First-principles data

With PET-OMAD-S (machine-learned potential), we obtain for a 2D sheet of ordered GeTe₀.₅Se₀.₅ an energy of mixing from GeSe and GeTe as such sheets of 6.352 meV/atom. Calculations on a sheet of Ge4Te3Se with HSE06 (remark: doubtful: it includes the strain energy of another functional's geometry) yield an energy of mixing from GeSe and GeTe as such sheets of 7.258 meV/atom.